Calculated properties

MgYScNi$_2$ (I$\bar{4}$m2), at the lattice parameters of MgYScPt$_2$ by DFT (PBEsol) -> calculated band gap 0.00 eV
Rb$_2$LiBi (Cmcm) by r2SCAN meta-GGA -> volume 41.6 Å³/atom
W2CrSe4Te2 (P3m1) by HSE06 hybrid DFT (remark: not the ground state; doubtful) -> calculated smallest direct gap 1.195 eV
Rb$_2$Li$_2$MgZnSe$_4$ (C222) by evGW0@PBEsol -> calculated smallest direct gap 3.896 eV
Hf$_2$TaNbGe$_2$ (Immm), +1.5% shear, axes [001] and [010] by BEEF-vdW -> density of states within about 0.2 eV of the Fermi level 0.461 states/eV per atom, energy relative to the unstrained cell 0.980 meV/atom, shear stress 1.123 GPa
CrMo$_2$Pd$_6$Zn$_3$ (Cmmm) by SevenNet-l3i5 (machine-learned potential) (remark: not the ground state; doubtful: it relaxed to a cell whose proportions differ from the given one's by over 8%) -> bulk modulus 156 GPa
CsAgPbF$_6$ (P312) by DFT (PBEsol) -> mean electron effective mass 1.03 m_e
HgMg$_3$Te$_2$Se$_2$ (Cmm2) by DFT (PBEsol) (remark: doubtful) -> static dielectric constant 10.9
K$_4$H$_2$ClBr (P2/m), biaxially strained by -3% in the (001) plane by HSE06 hybrid DFT (remark: without LO-TO splitting) -> highest zone-center phonon frequency 642 cm-1
Sc3InY2N6 (P3m1) by BLYP (remark: doubtful: it includes the strain energy of another functional's geometry) -> formation energy -1.65 eV/atom
Be3HgTe4 (P-43m), -3% biaxial strain in the (110) plane by GFN1-xTB (tight binding) -> energy relative to the unstrained cell 21.78 meV/atom, mean in-plane stress, positive in tension -4.972 GPa
InAl$_3$N$_3$As (Pm), P = 8 GPa by LAK (remark: doubtful: the gap is so narrow that the bands may be crossed or inverted) -> calculated smallest direct gap 0.107 eV
TaTe$_4$ (P4/mcc), +1.12% shear, axes [110] and [001] by r2SCAN meta-GGA (remark: without LO-TO splitting) -> highest zone-center phonon frequency 177 cm-1
SrLiSi (P6$_3$/mmc) by HSE06 hybrid DFT -> bulk modulus 34 GPa
Ti$_6$Nb$_2$VZn$_3$ (Cmmm), biaxially strained by +2.4% in the (001) plane by HISS -> density of states within about 0.4 eV of the Fermi level 0.856 states/eV per atom, energy relative to the unstrained cell 8.301 meV/atom, mean in-plane stress, positive in tension 3.382 GPa
TaNbSi$_2$C$_4$ (P3m1), biaxially strained by -1.5% in the (10$\bar{1}$0) plane by r2SCAN meta-GGA -> lattice constant c 10.90 Å, density 6.523 g/cm³, mean distance to the nearest neighbour 1.939 Å, shortest distance from Si to its first shell of neighbours 1.897 Å, longest distance from Si to its first shell of neighbours 1.939 Å, strain normal to the (10-10) plane 0.866 %